We ran HSE on Ga5N3As2 in R3m, No. 160 (at 7.5 GPa) and found that its volume per atom is 14.6 Å³/atom.

When Pb2MgS2Se in P-3m1, No. 164 is calculated with HSE, the volume per atom is 24.4 Å³/atom.

When intermetallic Ta3HfW2 in P4/mmm, No. 123 is calculated with r2SCAN+SOC, the volume per atom is 17.9 Å³/atom.

When intermetallic TiTaW2 in F-43m, No. 216 is calculated with BEEF-vdW, the volume per atom is 16.6 Å³/atom.

When ordered CdS0.75Se0.25 in P-4m2, No. 115 is calculated with PET-OMAD-S (machine-learned potential), the volume per atom is 25.5 Å³/atom.

When lead bismuth niobium oxide (Pb2BiNbO6) in P4/mmm, No. 123 is calculated with GGA-PBEsol, the volume per atom is 15.0 Å³/atom.

We ran MACE-MPA-0 (machine-learned potential) on CsAcTeSe in R3m, No. 160 (uniaxial [11-20] strain of -1%) and found that its volume per atom is 43.4 Å³/atom.

When intermetallic La2Pt4ZnAg3 in C222, No. 21 (under biaxial strain of +2% in the (100) plane) is calculated with r2SCAN+SOC, the volume per atom is 20.8 Å³/atom.